formula & symmetry & case & theory & cutoff frequency for 50% of the phonon heat transport [1/cm] & cutoff frequency for 90% of the phonon heat transport [1/cm] \\
\hline
tysonite LaF$_3$ & P$\bar{3}$c1, no. 165 & 300 K & r²SCAN & 56 & 175 \\
Fe1 Nb1 O4 & C2/m, no. 12 & 600 K & r2SCAN+U & 72 & 324 \\
anticotunnite Li$_2$O & - & 300 K & r²SCAN & 129 & 404 \\
Eu1 Ge4 In2 Ir4 & I$\bar{4}$2m, no. 121 & 600 K & r²SCAN & 42 & 96 \\
LuAP (LuAlO$_3$) & - & 600 K & r²SCAN & 73 & 380 \\
Cu1 Nb3 O8 & P2$_1$/c, no. 14 & 300 K & r²SCAN & 53 & 200 \\
Ni1 Ru1 Se4 & P2$_1$/c, no. 14 & 600 K & r²SCAN & 85 & 148 \\
Ag1 Ga1 Te2 & R3m, no. 160 & 300 K & r2SCAN+rVV10 & 26 & 75 \\